DFT results

[HISS] FePdSb4 (010) [P2_1/c], 9.5 Å slab (remark: doubtful: the cells may differ in a second way, such as a distortion that only some of them made, so their differences needn't come from the stated change): vacuum work function = 4.68 eV
[hybrid DFT (HSE06)] Ti3MoAl2 (10-10) [P-3m1], 11.6 Å slab: vacuum work function = 4.01 eV
[hybrid DFT (HSE06)] Ni4Zn3Ge (100) [I4/mmm], 3.8 Å slab: vacuum work function = 4.36 eV
[r²SCAN+SOC] V8Ir [I4/mmm], (100) surface, 17.8 Å film: vacuum work function = 3.95 eV
[DFT (PBEsol)] AgZn4 (101) [I4/mmm], 8.2 Å slab: vacuum work function = 4.40 eV
[DFT-LDA] TiCu2, slab model of the (10-10) surface, thickness ≈ 7 Å: vacuum work function = 5.08 eV
[BEEF-vdW] MgSc3In (010) [Cmcm], 10.3 Å slab: vacuum work function = 3.34 eV
[DFT (PBEsol)] CoPd2Ni5 [Immm], (001) surface, 15.0 Å film: vacuum work function = 4.76 eV
[hybrid DFT (HSE06)] ZrInSb2 (010) [Amm2], 4.0 Å slab: vacuum work function = 4.75 eV
[r²SCAN+SOC] Ru2PtAg (11-20) [R3m], 5.4 Å slab: vacuum work function = 4.54 eV
[DFT (PBEsol)] Sc2Ti2CBi2, slab model of the (001) surface, ~15 Å thick, indexed on the ordered crystal's axes, outermost Sc replaced by Lu: vacuum work function = 3.01 eV
[hybrid DFT (HSE06)] Fe4Ge, (110) film, about 9 Å thick, with Os for the outermost Fe (remark: doubtful): vacuum work function = 4.83 eV
[r²SCAN+SOC] CaPt3P (100) [I4mm], 4.0 Å slab: vacuum work function = 3.81 eV
[DFT (PBEsol)] MnFe2Co3 [Cmmm], (010) surface, 12.0 Å film: vacuum work function = 5.01 eV
[r²SCAN+SOC] ScPdP [P-62m], (10-10) surface, 17.0 Å film: vacuum work function = 2.91 eV
[HISS] HfTiMoNi, slab model of the (110) surface, ca. 9 Å thick, outermost nickel exchanged for platinum: vacuum work function = 4.59 eV
[DFT (r2SCAN)] Y2Cu2O5 (100) [C2/m], 11.5 Å slab: vacuum work function = 4.86 eV
[DFT (PBEsol)] Ge2Bi2Se5, Br substituting for Se (next to 3 Bi) in a sheet, 5% Br (remark: doubtful): vacuum work function = 4.42 eV
[DFT (r2SCAN)] YRu2CP (100) [Cmcm], 3.7 Å slab: vacuum work function = 4.17 eV
[DFT (PBEsol)] BaSr2Pd (001) [Cmcm], 15.5 Å slab: vacuum work function = 2.50 eV
[r²SCAN+SOC] BaRhAg2In4 (11-20) [R-3m], 11.5 Å slab: vacuum work function = 3.73 eV
[DFT (PBEsol)] TaCoNiAl (110) [F-43m], 6.3 Å slab: vacuum work function = 4.52 eV
[HISS] Ti6CuTe2 (10-10) [P-62m], 18.3 Å slab: vacuum work function = 3.79 eV
[MGGAC] MoCo3Si5 [P3m1], (11-20) surface, 5.7 Å film: vacuum work function = 4.91 eV
[rVV10] PdSnSe2 (11-20) [R-3m], 5.9 Å slab: vacuum work function = 4.77 eV
[DFT (PBEsol)] ThIrBi (110) [F-43m], 12.0 Å slab: vacuum work function = 3.58 eV
[SG4] YRhGa (010) [Pnma], 8.5 Å slab: vacuum work function = 3.66 eV
[v2-sregTM] Y2Pt4InGa [P-3m1], (10-10) surface, 11.5 Å film: vacuum work function = 3.78 eV
[DFT (PBEsol)] NaNiO2 (010) [Pmmn], 11.3 Å slab: vacuum work function = 4.01 eV
[DFT (PBEsol)] Nb5Mo4Fe (101) [P4/mmm], 9.3 Å slab: vacuum work function = 3.60 eV
[DFT (r2SCAN)] VRhAs, slab model of the (100) surface, ca. 12 Å thick, outermost arsenic exchanged for antimony (remark: doubtful): vacuum work function = 3.73 eV
[r²SCAN+SOC] Pd2AuSi4 [R-3m], (10-11) surface, 10.0 Å film: vacuum work function = 4.91 eV